First-principles data

## 3C-silicon carbide (space group F-43m), H_i–C_Si, most favourable atomic arrangement for each defect charge
r2SCAN results
remark: not checked against measurements
minimum principal component of the elastic dipole tensor, charge state +1, Fermi level at the valence band maximum (positive for expansion): -13.0 eV
intermediate principal value of the elastic dipole tensor (positive = expansive) for charge state +1, Fermi level at the VBM: -13.0 eV
maximum eigenvalue of the elastic dipole tensor Pij for q = +1 and EF = E_VBM (positive = expansive): 11.3 eV

## α-aluminium oxide (space group R-3c), N_i defect, most favourable atomic arrangement for each defect charge
HSE06 results
remark: the supercell may bias an open shell's anisotropy; not checked against measurements
algebraically smallest eigenvalue of Pij, the elastic dipole tensor, in the 0 charge state (positive if the crystal expands): 10.5 eV
intermediate eigenvalue of the elastic dipole tensor in charge state 0 (positive for lattice expansion): 12.6 eV
maximum eigenvalue of the elastic dipole tensor Pij for q = 0 (positive = expansive): 29.0 eV

## o-hafnium dioxide (space group Pca21), N_O defect, most favourable atomic arrangement for each defect charge
HSE06 results
remark: the supercell may bias an open shell's anisotropy; not checked against measurements
algebraically smallest eigenvalue of Pij, the elastic dipole tensor, in the 0 charge state (positive if the crystal expands): -0.4 eV
intermediate eigenvalue of the elastic dipole tensor in charge state 0 (positive for lattice expansion): 3.7 eV
maximum eigenvalue of the elastic dipole tensor Pij for q = 0 (positive = expansive): 4.5 eV

## silicon-I, Be_Si defect, most favourable atomic arrangement for each defect charge
DD-r²SCAN results
minimum principal component of the elastic dipole tensor, charge state -1, Fermi level at the valence band maximum (positive for expansion): -8.6 eV
intermediate principal value of the elastic dipole tensor (positive = expansive) for charge state -1, Fermi level at the VBM: -1.7 eV
maximum eigenvalue of the elastic dipole tensor Pij for q = -1 and EF = E_VBM (positive = expansive): -1.7 eV